Computed values

compound	space group	theory	bulk modulus B<sub>0</sub> [GPa]
ZnCdSb4	Pc	PET-OMat-S (machine-learned potential)	33